Simulation summary

According to PBE0-D3(BJ)/SMD//B3LYP-D4, aqueous-phase Si–H hydrolysis by H2O in the Si(SiH3)F2-H cluster model of Si (3 further explicit waters, in pure water, associative path) (remark: this method missed its lab check; the change with temperature is unreliable) has a log10 of the Eyring rate constant per bond (s⁻¹) in pure water at 80 °C of 3.6 and a log10 of the Eyring rate constant per bond (s⁻¹) in pure water at 160 °C of 3.9.